SnIn$_2$Au$_3$(010) (P2$_1$/m), t$_{film}$ = 7.7 Å / HSE03 (remark: doubtful) / density of electronic states g(E) within roughly 0.2 eV on either side of the Fermi level: 0.351 states/eV per atom
Ca2AlSi (Amm2), (010) surface, 19.9 Å film / HISS / density of electronic states g(E) within roughly 0.2 eV on either side of the Fermi level: 0.257 states/eV per atom
Ga$_2$CuPd$_3$ (P4/mmm) / r2SCAN+SOC (remark: doubtful) / density of electronic states g(E) within roughly 0.2 eV on either side of the Fermi level: 0.386 states/eV per atom
CrLaAs$_2$ (R$\bar{3}$m) / PBEsol / density of electronic states g(E) within roughly 0.2 eV on either side of the Fermi level: 0.230 states/eV per atom / average Fermi velocity: 4.922 10⁵ m/s / spin polarisation in the vicinity of the Fermi level: -1.77 % / isotropic shear modulus μ (Hill approximation): 46.67 GPa / Young's modulus (Voigt–Reuss–Hill average): 119.0 GPa / elastic stiffness constant C$_{11}$: 160.8 GPa
Ti2PSe2 (R-3m), sheet, 1 layer / HSE06+D3(BJ) / density of electronic states g(E) within roughly 0.2 eV on either side of the Fermi level: 0.319 states/eV per atom
Zn$_3$Cu$_2$Ta(110) (P4/mmm), t$_{film}$ = 6.0 Å / HSEsol+SOC / density of electronic states g(E) within roughly 0.2 eV on either side of the Fermi level: 0.475 states/eV per atom
La3AlO (Cmcm), (100) surface, 3.8 Å film / PBEsol / density of electronic states g(E) within roughly 0.2 eV on either side of the Fermi level: 1.685 states/eV per atom
Co$_8$W(001) (I4/mmm), t$_{film}$ = 7.0 Å / HSE06 / density of electronic states g(E) within roughly 0.2 eV on either side of the Fermi level: 0.265 states/eV per atom / spin polarisation in the vicinity of the Fermi level: 25.06 % / largest atomic spin magnetic moment: 2.144 Bohr magnetons